Computed values

| formula | space group | system | functional | result |
|---|---|---|---|---|
| YNiO$_{3}$ | Pnma | - | r2SCAN, by a search for non-collinear orders | net moment μ$_{net}$ with unconstrained spin directions 1.00 μB per formula unit |
| Cu2GeTeSe2 | Imm2 | - | r²SCAN | V/N 23.2 A^3/atom |
| FeBe | Pm$\bar{3}$m | treated as non-magnetic | r²SCAN | V/N 8.7 A^3/atom |
| Ba$_{2}$MnO$_{4}$ | I4/mmm | - | spin-polarised G₀W₀@HSE06 | onset of empty d states above E$_{C}$ in HSE06-based G0W0 0.00 eV |
| B3 BeS | - | - | r2SCAN+rVV10 | net magnetization 0.00 μB per atom |
| Y$_{3}$Te$_{2}$ | Pnma | - | r²SCAN | modulus of rigidity 38 GPa; Young's modulus 96 GPa |
| Ti2SnC MAX phase | P63/mmc | (10-12) surface | r²SCAN | surface formation energy 1.83 J/m² |
| KNdPdO$_{3}$ | C2/m | - | r2SCAN+U+rVV10 | formation enthalpy -2.22 eV atom⁻¹ |